wurtzite AlN alloyed with Mg and Ta at 25% and 12.5% of the cation sites, respectively, (0001) film, +3% epitaxial strain, one Al30Mg12Ta6N48 SQS supercell by r2SCAN+rVV10 => average Bader charge of Al 2.49 e, average Bader charge of Ta 2.52 e, average Bader charge of Mg 1.70 e, average Bader charge of N -2.30 e
orthorhombic NiGe in Pnma, slip along [010] on the (001) plane, 1.00 Å gap between the atomic planes sheared past each other, unit cell with b < a < c by PBEsol on r2SCAN geometries (remark: not checked against measurements) => unstable stacking-fault energy, relaxed only along the normal 1553 mJ/m²
perovskite (SrTiO3)_8 cell with Sc occupying 1 and Nb occupying 1 of the Ti positions, minimum-energy configuration among those sampled, fully optimized, P1 symmetry, a ≤ b ≤ c in pseudocubic notation by PBEsol on r2SCAN+rVV10 geometries (remark: not checked against measurements; functionals give different space groups) => mean O Born charge Z* parallel to a -2.98 e, mean oxygen dynamical effective charge along the b axis -3.10 e, average c-axis Born charge of oxygen -3.10 e
gas-phase DEA reaction PO2 + e⁻ → PO + O⁻ by r2SCAN-D4//ωB97X-D3(BJ) (remark: not checked against measurements) => thermochemical threshold at 0 K 3.95 eV
gas-phase dissociative ionization e⁻ + HfMe(NMe2)2 → Hf(NMe2)2 + CH3⁺ + 2 e⁻ by ωB97M-V//ωB97X-D3(BJ) (remark: not checked against measurements) => thermochemical threshold at 0 K 12.65 eV
oxygen diffusion from below toward the Nb(110) surface, 1.6 O atoms/nm², from the most stable subsurface site within 2.15 Å of the surface to the most stable surface site by rev-vdW-DF2 => effective barrier for the overall process, ZPE not included 0.30 eV, ZPE correction to the activation energy -0.02 eV, kinetic prefactor (300 °C) 6.5e+12 s⁻¹
Ru in Fm-3m, Be on Ru's site at the intrinsic stacking fault on (111) by r2SCAN (VASP) => relaxation volume at a bulk-like site far from the fault plane -2.9 Å³
PH(OH)⁺ → PH⁺ + OH (gas phase) by ωB97M-V//ωB97X-D3(BJ) (remark: not checked against measurements) => D(0 K) 5.63 eV